First-principles data

1. Mg3IrO6 (R-3, no. 148): HSE computed smallest direct band-gap energy Eg,dir 2.00 eV, D_calc 5.56 g cm⁻³
2. LaVF7 (P21/c, no. 14): r²SCAN+U+rVV10 volume 12.9 Å³/atom
3. YV5Co3 (P3m1, no. 156): r²SCAN formation energy from the elements 0.04 eV atom⁻¹
4. MnTcO3(11-23) slab (R3c, no. 161): r²SCAN surface energy σ 1.43 J/m^2
5. MoAu3P2 (Pccm): r²SCAN+rVV10 net spin moment 0.00 Bohr magnetons per atom
6. KTiCd5 (P4/nmm, no. 129): r²SCAN formation energy from the elements -0.01 eV atom⁻¹
7. Lu2NiO5 (P21/c, no. 14): r²SCAN+U volume 10.8 Å³/atom
8. Ti15TaN16S8 (P3m1, no. 156): r²SCAN net spin moment 0.00 Bohr magnetons per atom
9. FeCr2TiTe6 (P-31m, no. 162): r²SCAN D_calc 6.44 g cm⁻³, energy above the lowest-energy combination of other phases 45 meV per atom, cohesive energy Ec 3.45 eV atom⁻¹, electronic density of states at the Fermi level N(EF) 0.26 per eV per atom
10. CrSiTeO7 (P-1): r²SCAN+rVV10 (remark: the magnetic order is undecided) largest atomic magnetic moment 1.96 μ_B
11. Fe2P3O10Cl (C2, no. 5): r²SCAN V_avg (vs. Li, lower cutoff 1.5 V) 2.73 V, lithium storage capacity with a lower cutoff voltage of 1.5 V 569 mAh/g, volume expansion on discharge to 1.5 V vs. Li metal -1 %, proportion of total capacity available from complete Fe reduction 71 %
12. Nb2Fe(01-12) slab (P-3m1, no. 164): r²SCAN surface energy σ 2.30 J/m^2
13. Ga8BiAs6N (F-43m): r²SCAN formation energy from the elements -0.23 eV atom⁻¹
14. Na2CoAlO4 (P2/m, no. 10): the RPA on the volume (on PBEsol's orbitals) V_RPA 9.52 Å³/atom
15. Au2GeP2 (I41md, no. 109): r²SCAN formation energy from the elements -0.05 eV atom⁻¹
16. CaSiF6 (R-3, no. 148): HSE computed energy gap 10.16 eV
17. Mg2NbN3 (Cmme, no. 67): r²SCAN high-frequency dielectric constant ε∞ (r2SCAN) 5.84
18. Fe3RhO6(100) slab (Cm, no. 8): r²SCAN+U surface energy σ 0.96 J/m^2
19. As2Se3(001) slab (C2/m, no. 12): r²SCAN+D4 surface energy σ 0.18 J/m^2
20. Ba2ZnSb2 (Ibam, no. 72): r²SCANh computed energy gap 0.98 eV
21. Cu2TeS (P-4m2): r²SCAN+rVV10 volume 20.4 Å³/atom
22. Rb6Ba4Ni5Ir5O30 (R-3m, no. 166): r²SCAN shear modulus μ 32 GPa, modulus of elasticity in tension 86 GPa
23. Mg5B4 (Pmmm, no. 47), no spin: r²SCAN volume 13.9 Å³/atom
24. Cu3ZnTe4(11-20) slab (P3m1, no. 156): r²SCAN+rVV10 E_vac − EF 5.16 eV